According to r²SCAN, La3Cu3Bi4 (space group I-43d) has an elastic shear modulus of 44 GPa and a Young's modulus of 109 GPa.
At the r2SCAN+rVV10 level, monoclinic MnSb2S4 shows an elastic shear modulus of 12 GPa and a Young's modulus of 31 GPa.